Ba₃Ag₂ (R-3), +2% uniaxial strain parallel to [11-20] / DFT (PBEsol) / mean atomic volume: 39.3 Å³ per atom